Calculated properties

formula & symmetry & system & theory & remark & result \\
\hline
Cu₂ZnGaTe₄ & I-4 & uniaxial strain ε = -1% along [100] & HSE & - & volume 27.2 Å³ per atom \\
Zr₂Ti₂Si₃GeTe₄ & Pm & - & r²SCAN & - & calculated band gap 0.00 eV \\
NiSb2O6 & Cmmm & - & HSE & - & net magnetic moment 0.22 μB per atom \\
BaHfP₂ & R-3m & - & PET-OMat-S (machine-learned potential) & - & bulk modulus 74 GPa \\
SrCaN₄ & C2 & - & optB88-vdW & - & calculated band gap 0.00 eV \\
Fe₅Ni₆Al & Immm & uniaxial strain ε = -0.75% along [001] & GGA-PBEsol & - & volume 10.9 Å³ per atom \\
IrCoRhAl₄ & Amm2 & under biaxial strain of -1% in the (001) plane & PET-OMat-S (machine-learned potential) & - & volume 14.2 Å³ per atom \\
Gd₂SbO₂ & I4/mmm & - & MACE-MPA-0 (machine-learned potential) & - & formation energy -2.77 eV per atom \\
Ti₅In₄Si & P4/mmm & - & GGA-PBEsol & - & formation energy -0.30 eV per atom \\
Bi₂Si₂O₇ & C2/m & - & HSE & - & calculated band gap 3.50 eV \\
PtPd₂Se₆ & C2/m & - & rVV10 & - & density of states within about 0.2 eV of the Fermi level 0.376 states/eV per atom \\
Fe₇Co₉ & I4/mmm & - & GGA-PBEsol & doubtful & net magnetic moment 0.55 μB per atom \\
TiFe₆Ge₄Si₂ & P6/mmm & - & GGA-PBEsol & doubtful & net magnetic moment 0.00 μB per atom \\
Mn₂PtNiN & P4/mmm & P = 10 GPa & r²SCAN & - & bulk modulus 232 GPa \\
HgZn₇S₇Se & P3m1 & - & Stillinger-Weber (force field) & - & elastic constant C44 22.36 GPa; Poisson's ratio (Hill average) 0.366; longitudinal speed of sound in a polycrystal 4.696 km/s; transverse speed of sound in a polycrystal 2.156 km/s; elastic Debye temperature 263.5 K \\
PdAgBr₆ & C2/m & - & rev-vdW-DF2 & - & volume 28.2 Å³ per atom \\